DFT results

crystal, system, functional, remark, result
hexagonal-phase La2O3(0001) hydroxylated to 10.0 OH groups/nm², "reaction O-H* + Hf(NMe2)4 → O-Hf(NMe2)3* + HNMe2 (Hf(NMe2)4 = tetrakis(dimethylamido)hafnium) at a full inhibitor layer of aniline (bound by aniline + OH* → C6H6N* + H2O; 3.3 per nm²), 1.20 nm² cell, gas at 10 Pa", transition-state theory on HSE06-D3(BJ)//r²SCAN+rVV10, "not checked against measurements; a higher saddle may lie on the way; an unconfirmed saddle; the slab has a lower form; the surface has many forms, and lower ones may exist; with estimated vibrations", log10(k/s⁻¹) from the adsorbed state at 250 °C -13.3
amorphous-like RuO2 layer on Ru(0001) with 3.8 surface OH per nm² (modelling Ru's native oxide), "reaction Ru(EtCp)2 → Ru(EtCp)* + EtCp* (Ru(EtCp)2 = bis(ethylcyclopentadienyl)ruthenium), 1.57 nm² cell, gas at 10 Pa", transition-state theory on optB88-vdW//r²SCAN+rVV10, r2SCAN+rVV10 missed its lab check on sticking probabilities; a lower path may exist; its electronic state is in doubt; one patch of a glass that a learned potential made; the saddle covers only part of the step; with estimated vibrations, log10(k/s⁻¹) from the adsorbed state at 250 °C -2.5
"hydroxylated (-111) surface of monoclinic HfO2 with terminal and bridging OH coverages of 2.3 and 2.3 nm⁻², respectively", "reaction [C6H5N]H* + Hf(NMe2)4 → [C6H5N]Hf(NMe2)3* + HNMe2 (Hf(NMe2)4 = tetrakis(dimethylamido)hafnium) at a full inhibitor layer of aniline (bound by aniline + OH* → C6H6N* + H2O; 4.6 per nm²), less one molecule per cell,, 1.31 nm² cell, gas at 10 Pa", transition-state theory on rev-vdW-DF2//r²SCAN+rVV10, "not checked against measurements; from a constrained structure, not a true saddle; with estimated vibrations", log10(k/s⁻¹) from the adsorbed state at 250 °C -33.9
"model of the native oxide film on cobalt, wurtzite CoO(0001) with bridging OH at a surface density of 5.7 nm⁻²", "reaction O-H* + Ru(EtCp)2 → O-Ru(EtCp)* + EtCpH (Ru(EtCp)2 = bis(ethylcyclopentadienyl)ruthenium) at a full inhibitor layer of butylphosphonic acid (bound by BuPO3H2 → PC4H10O3* + H*; 2.8 per nm²), 1.40 nm² cell, gas at 10 Pa", transition-state theory on rev-vdW-DF2//r²SCAN+rVV10, not checked against measurements; an unconfirmed saddle; this method nearly closes the oxide's gap; with estimated vibrations, log10(k/s⁻¹) from the adsorbed state at 250 °C -25.9
clean ruthenium (0001) surface, "reaction [C4H9Si]H* + Hf(NMe2)4 → [C4H9Si]Hf(NMe2)3* + HNMe2 (Hf(NMe2)4 = tetrakis(dimethylamido)hafnium) at a full inhibitor layer of butylsilane (bound by SiH3(nBu) → SiC4H10* + H2; 6.3 per nm²), 1.57 nm² cell, gas at 10 Pa", transition-state theory on optB88-vdW//r²SCAN+rVV10, "not checked against measurements; from a constrained structure, not a true saddle; the reference layer relaxed to a lower form; with estimated vibrations", log10(k/s⁻¹) from the adsorbed state at 250 °C -100.6
clean tungsten (110) surface, "reaction C2H5S* + H2 → EtSH + H* at a full inhibitor layer of ethanethiol (bound by EtSH → C2H5S* + ½ H2; 6.1 per nm²), 1.48 nm² cell, gas at 10 Pa", transition-state theory on rev-vdW-DF2//r²SCAN+rVV10, r2SCAN+rVV10 missed its lab check on layers' densities and losses; a higher saddle may lie on the way; an unconfirmed saddle; the saddle covers only an earlier part of the step, log10(k/s⁻¹) from the adsorbed state at 250 °C 1.4; log10 of the reactive sticking coefficient at 250 °C -12.7
bare (100) face of TiN, "reaction Ru(tmm)(CO)3 → Ru(tmm)(CO)2* + CO* (Ru(tmm)(CO)3 = tricarbonyl(trimethylenemethane)ruthenium) at a full inhibitor layer of 1,2-ethanedithiol (bound by ethanedithiol → C2H5S2* + ½ H2; 3.4 per nm²), less one molecule per cell,, 1.78 nm² cell, gas at 10 Pa", transition-state theory on optB88-vdW//r²SCAN+rVV10, "not checked against measurements; from a constrained structure, not a true saddle; its electronic state is in doubt; the reference layer relaxed to a lower form; the top may be a constrained point on the way into the layer; with estimated vibrations", log10(k/s⁻¹) from the adsorbed state at 250 °C 1.0
α-cristobalite SiO2(101) surface with 4.9 Si-H groups per nm², "reaction Si-H* + Ru(PhEt)(Et-chd) → Si-Ru(PhEt)(Et-chd·H)* (Ru(PhEt)(Et-chd) = (1-ethyl-1,4-cyclohexadiene)(ethylbenzene)ruthenium), 1.63 nm² cell, gas at 10 Pa", transition-state theory on ωB97M-V//r²SCAN+rVV10, r2SCAN+rVV10 missed its lab check on sticking probabilities; a lower path may exist; with estimated vibrations, log10(k/s⁻¹) from the adsorbed state at 250 °C -4.7
"hydroxylated m-ZrO2(-111), bridging OH coverage 4.5 nm⁻²", "reaction O-[C3H9Si]* + MoO2Cl2 → O-MoO2Cl* + [C3H9Si]Cl at a full inhibitor layer of (dimethylamino)trimethylsilane (bound by SiMe3(NMe2) + H* → SiC3H9* + C2H7N; 3.0 per nm²), 1.33 nm² cell, gas at 10 Pa", transition-state theory on ωB97M-V//r²SCAN+rVV10, "not checked against measurements; from a constrained structure, not a true saddle; the top may be a constrained point on the way into the layer; with estimated vibrations", log10(k/s⁻¹) from the adsorbed state at 400 °C 4.2
amorphous TiO2 with 4.1 OH per nm², "reaction O-H* + Ru(EtCp)(dmpd) → O-Ru(dmpd)* + EtCpH (Ru(EtCp)(dmpd) = (2,4-dimethylpentadienyl)(ethylcyclopentadienyl)ruthenium), 1.46 nm² cell, gas at 10 Pa", transition-state theory on r²SCAN+rVV10, this method missed its lab check on sticking probabilities; one patch of a glass that a learned potential made, log10(k/s⁻¹) from the adsorbed state at 250 °C -3.5
clean copper (111) surface, "reaction Ta(NtBu)(NMe2)3 → C10H26N4Ta* + H* (by C-H scission; Ta(NtBu)(NMe2)3 = (tert-butylimido)tris(dimethylamido)tantalum) at a full inhibitor layer of aniline (bound by aniline → C6H6N* + ½ H2; 5.4 per nm²), 1.48 nm² cell, gas at 10 Pa", transition-state theory on optB88-vdW//r²SCAN+rVV10, "not checked against measurements; a surface atom is drawn up, over an unknown barrier; from a constrained structure, not a true saddle; with estimated vibrations", log10(k/s⁻¹) from the adsorbed state at 250 °C -17.0
clean platinum (111) surface, "reaction Ru(EtCp)(NC4H4) → Ru(EtCp)* + NC4H4* (Ru(EtCp)(NC4H4) = (ethylcyclopentadienyl)(pyrrolyl)ruthenium), 1.07 nm² cell, gas at 10 Pa", transition-state theory on rev-vdW-DF2//r²SCAN+rVV10, "this method missed its lab check on sticking probabilities; a lower, reacted state exists; its electronic state is in doubt; with estimated vibrations", log10(k/s⁻¹) from the adsorbed state at 250 °C 7.5
bare Mo(110), "reaction MoF6 → MoF5* + F* at a full inhibitor layer of pyridine (bound by pyridine → C5H4N* + ½ H2; 4.6 per nm²), 1.54 nm² cell, gas at 10 Pa", transition-state theory on rev-vdW-DF2//r²SCAN+rVV10, "not checked against measurements; each molecule is taken to wait as the bound ion; from a constrained structure, not a true saddle; the adsorbed precursor is ionized, so this holds only at about one per cell; the top may be a constrained point on the way into the layer; with estimated vibrations", log10(k/s⁻¹) from the adsorbed state at 400 °C 1.1
bare C54-TiSi2(001), "reaction HfCp(OMe)3 → Hf(OMe)3* + C5H5* (HfCp(OMe)3 = (cyclopentadienyl)trimethoxohafnium), 1.57 nm² cell, gas at 10 Pa", transition-state theory on optB88-vdW//r²SCAN+rVV10, r2SCAN+rVV10 missed its lab check on sticking probabilities; a higher saddle may lie on the way; the saddle may be that of another motion; the slab has a lower form; with estimated vibrations, log10(k/s⁻¹) from the adsorbed state at 250 °C 9.5
"native oxide of molybdenum, modeled as amorphous MoO3 with 4.1 OH per nm²", "reaction [C4H9S]* + Ru(tmm)(CO)3 → [C4H9S]Ru(tmm)(CO)2* + CO (Ru(tmm)(CO)3 = tricarbonyl(trimethylenemethane)ruthenium) at a full inhibitor layer of butanethiol (bound by BuSH + OH* → C4H9S* + H2O; 4.1 per nm²), less one molecule per cell,, 1.46 nm² cell, gas at 10 Pa", transition-state theory on optB88-vdW//r²SCAN+rVV10, "not checked against measurements; from a constrained structure, not a true saddle; one patch of a glass that a learned potential made; with estimated vibrations", log10(k/s⁻¹) from the adsorbed state at 250 °C -5.2
"Si(100)-(2×1), with one NH2 and one H on each dimer, and every NH2 on the same side of the row", "reaction [C4H9S]* + MoCl5 → Cl* + [C4H9S]MoCl4 at a full inhibitor layer of butanethiol (bound by BuSH + NH2* → C4H9S* + NH3; 3.4 per nm²), less one molecule per cell,, 1.18 nm² cell, gas at 10 Pa", transition-state theory on rev-vdW-DF2//r²SCAN+rVV10, not checked against measurements; an unconfirmed saddle; with estimated vibrations, log10(k/s⁻¹) from the adsorbed state at 400 °C 5.7